V_{O}-N_{O} in θ-Al2O3 (C2/m) (in the lowest form on its migration path) was studied in r2SCAN (remark: a rival form or path lies close; not checked against measurements), where its P_min (q = -1, EF at VBM), lowest principal value of the elastic dipole tensor Pij (P > 0 for expansion) equals -2.0 eV, its P2 (principal elastic dipole components ordered P1 ≤ P2 ≤ P3, positive = expansive), q = -1, EF = E_VBM equals 2.1 eV and its P1 in the -1 charge state for EF = Ev (elastic dipole principal values ordered P1 ≥ P2 ≥ P3, positive for dilatation of the crystal) equals 5.2 eV.